DFT results

| formula | system | theory | remark | core-level S 2p3/2 binding energy (from the vacuum level of the adsorbate-free surface, calibrated to one measured line) [eV] |
|---|---|---|---|---|
| OH/H-terminated Si₀.₅Ge₀.₅(100) (OH on Si and H on Ge of each dimer, alternating sides along the row) | S atom (in F4S, which has no bond to the surface; bonded to 4 F) of reacted SF6 (split into F4S (with no bond to the surface) and 2 × F (on Si)), areal coverage of 0.82 per square nanometer | HSE06 ΔSCF on r2SCAN+rVV10 geometries | its lab check passed, but had no case like this; one random arrangement of the alloy; other products may be lower; less sure, as electrons probably drifted into a level that the hole pulls down; a charge-transfer final state, so the main line may lie higher | 174.19 |
| clean (110) surface of InP | S atom (in F3S, which has no bond to the surface; bonded to 3 F) of reacted SF6 (split into F3S (with no bond to the surface), 2 × F (on In) and F (on P)), areal coverage of 0.68 per square nanometer | HSE06 ΔSCF on r2SCAN+rVV10 geometries | its lab check passed, but had no case like this; other products may be lower; less sure, as electrons probably drifted into a level that the hole pulls down; a charge-transfer final state, so the main line may lie higher; functionals disagree widely | 175.24 |